We ran r²SCAN on B on Si's site next to S on Si's site in diamond cubic Si in Fd-3m (charge +1, C3v symmetry, local vibrational mode: the only one, 2-fold degenerate) and found that its share of the mode's kinetic energy (on the defect's B) is 0.78, its share of the mode's kinetic energy (on a Si 2.04 Å from the defect's B, the highest in share of 3 such) is 0.07, its share of the mode's kinetic energy (on a Si 2.04 Å from the defect's B, the 2nd highest in share of 3 such) is 0.07 and its share of the mode's kinetic energy (on a Si 2.04 Å from the defect's B, the 3rd highest in share of 3 such) is 0.07.